At the PBEsol level, NiP₂Si [P3m1, no. 156] shows a density of states N(E) averaged over approximately E_F ± 0.4 eV of 0.364 states/eV per atom.
According to PBEsol, a neutral vacancy on the barium sublattice in trigonal BaSi₂ (calculated in a cell of 27 atoms) has a density of states N(E) averaged over approximately E_F ± 0.4 eV of 0.417 states/eV per atom.